DFT results

According to r²SCAN+U, Sr2Cu3O4Cl2 (I4/mmm) has a local magnetic moment on O of 0.08 μB.
According to r2SCAN, B₂Mn₅Sc₂W (P4/mbm) has a local magnetic moment on Sc of -0.33 μB, a local magnetic moment on W of -0.94 μB and a local magnetic moment on B of -0.25 μB.
At the r2SCAN level, MoMnCo21B6 (F-43m) shows a local magnetic moment on Mo of -0.06 μB, a local magnetic moment on Mn of 3.51 μB and a local magnetic moment on B of -0.09 μB.
At the r²SCAN+U level, ClO₃PuTi (C2/m) shows a local magnetic moment on Pu of 4.30 μB.
At the r2SCAN level, GaSe₄Te₄V₄ (F4̄3m) shows a local magnetic moment on V of 1.32 μB, a local magnetic moment on Te of -0.08 μB and a local magnetic moment on Se of -0.13 μB.
According to r2SCAN, HfCo4Au (F-43m) has a local magnetic moment on Hf of -0.34 μB and a local magnetic moment on Co of 1.82 μB.
At the r²SCAN+U level, CaCu₃Fe₂O₁₂Sb₂ (Pn3̄) shows a local magnetic moment on Cu of -0.64 μB and a local magnetic moment on Fe of 4.01 μB.
According to r2SCAN, Sc3CoNi2 (Cmmm) has a local magnetic moment on Co of 1.36 μB.
According to r²SCAN+rVV10, AgCr₄InTe₈ (F4̄3m) has a local magnetic moment on Ag of -0.05 μB and a local magnetic moment on Cr of 3.15 μB.
According to r²SCAN+U, CuO₂₄P₆Sn₂Ti₃ (P1) has a local magnetic moment on Cu of 0.73 μB.
At the r2SCAN level, HfSnY (P4/nmm) shows a local magnetic moment on Hf of 0.07 μB.
According to r2SCAN, MnNiRh₁₄ (P4/mmm) has a local magnetic moment on Mn of -3.67 μB and a local magnetic moment on Ni of 0.95 μB.
According to r2SCAN, AmO₆Ra₂Yb (Fm3̄m) has a local magnetic moment on Yb of 0.92 μB.
At the r2SCAN level, Fe₅Ni₆Pd (Cmmm) shows a local magnetic moment on Pd of 0.34 μB.
At the r2SCAN level, CoFeGa₂Rh₄ (P4/mmm) shows a local magnetic moment on Fe of 3.39 μB, a local magnetic moment on Co of 2.04 μB and a local magnetic moment on Rh of 0.50 μB.
According to r²SCAN+U, Cr₃LaO₁₂Ti₄ (Im3̄) has a local magnetic moment on La of 0.04 μB, a local magnetic moment on Cr of 3.10 μB and a local magnetic moment on Ti of 0.23 μB.